Simulation summary

Formula & System & Functional & Bond-averaged d(Be–host) for Be in the surface atomic layer [Å] & Mean Be–host bond distance with Be in the 2nd atomic layer [Å] & Bond length averaged over all bonds from a third-atomic-layer Be atom to the host lattice [Å] & Fourth-layer mean Be–host bond length [Å] & Average Be–host bond length for Be in the sixth atomic layer [Å] \\
\hline
clean (110) face of InAs & neutral Be atom on In's site, A = 1.57 nm² per surface cell & r²SCAN+rVV10 & 2.24 & 2.30 & 2.32 & 2.33 & 2.33 \\